| formula | space group | theory | formation energy [eV atom⁻¹] | experimental value |
|---|---|---|---|---|
| KZn4As3 | R-3m | r2SCAN | -0.4 | - |
| Zr2CSb | P63/mmc | PBEsol | -0.9 | - |
| YBiP2O8 | No. 119 | r2SCAN | -2.7 | - |
| B2OS2 | Cmcm | r2SCAN+rVV10 | -1.1 | - |
| cubic zinc cyanide | No. 215 | HSE06 | 0.2 | Zn(CN)2 (phase not stated): formation enthalpy 22.9 kcal/mol, or 0.199 eV/atom (single crystal, 298.15 K) |
| Ni17Co3V3P6 | No. 160 | r2SCAN | -0.4 | - |
| LiSnSb2 | R-3m | r2SCAN | -0.1 | - |
| MnWB2 | No. 38 | r2SCAN | -0.4 | - |
| CaYbF4 | P4/nmm | r2SCAN | -4.1 | - |
| LiNiSb | F-43m | PBEsol | -0.3 | - |
| AlBaI7 | No. 113 | r2SCAN+rVV10 | -1.0 | - |
| P2TeO7 | P21/c | r2SCAN+rVV10 | -1.9 | P2TeO7 (phase not stated): formation enthalpy -1925.9 kJ/mol (298 K) |